rock-salt InSe (Fm-3m)
functional: vdW-DF-cx
electronic density of states near the Fermi level (within about 0.2 eV): 0.505 states/eV per atom
average Fermi velocity: 8.366 10⁵ m/s

MoRh4 (I4/m), (110)-oriented surface, film 8.5 angstroms in thickness
functional: rev-vdW-DF2
remark: doubtful: it includes the strain energy of another functional's geometry
surface energy σ: 2.91 J m-2

CdI2, S at the I position in a sheet, 1/24 substitution
functional: DFT-LDA
electron affinity: 6.20 eV

LaCuS2 (P3m1), (11-20) surface, 8.1 Å film
functional: HSE12
remark: doubtful: it includes the strain energy of another functional's geometry
surface energy σ: 0.51 J m-2